Calculated properties

Q: What does LC-ωPBE-D3(BJ)/SMD//B3LYP-D4 give for Ge–Ge oxidation by H2O2(aq) in the GeHF2-GeH3 cluster model of Ge (3 extra explicit H2O, [etchant] = 1 M, multistep oxidation pathway) (remark: this method missed its lab check; the change with temperature is unreliable; ωB97M-V's barriers for Ge and SiGe are far above those from measured etch rates)?
A: The log10 of the per-bond transition state theory rate in s⁻¹ at 80 °C in 1 M etchant is -9.5.

Task: estimate the PBE0-D3(BJ)/SMD//B3LYP-D4 result for the aqueous cleavage of the Ti-N bond of Ti(OOH)(OH)2-NHTi(OH)3 (a cluster model of titanium nitride in peroxide) by F⁻ (3 additional explicit waters, etchant concentration 1 mol/L, via initial coordination of the entering group to the metal) (remark: this method missed its lab check; the change with temperature is unreliable; the metal has fewer neighbors than in many solids, so may react far more easily than its film; the metal may hold too few waters; ωB97M-V's barriers on metals are below measured ones; forms with a further bridge, which can be much lower, were left out).
Answer: log10 of the per-bond transition state theory rate in s⁻¹ at 80 °C in 1 M etchant 5.3